According to r2SCAN+rVV10, antipolar orthorhombic (Pbca) Hf0.75Zr0.25O2 with uncompensated vacancies on 6.25% of the O sites (stress-free, one quasi-random Hf24Zr8O60 cell) has a CN_eff(Hf) of 6.6, an average first-shell bond length of Hf of 2.130 Å, a CN_eff(Zr) of 5.7, an average first-shell bond length of Zr of 2.138 Å, a CN_eff(O) of 3.4 and an average first-shell bond length of O of 2.130 Å.
At the r2SCAN+rVV10 level, perovskite BaZrO3 with 2 Hf for Zr in 8 formula units (one quasi-random cell, stress-free, space group Cmcm) (remark: not checked against measurements; its symmetry isn't settled) shows a CN_eff(Hf) of 6, a maximum displacement of hafnium atoms from their ideal sites of 0.00 Å, an average bond length d$_{av}$ of Zr of 2.096 Å, a smallest nearest-neighbor distance around Zr of 2.092 Å, a CN_eff(Zr) of 6 and a maximum displacement of zirconium atoms from their ideal sites of 0.00 Å.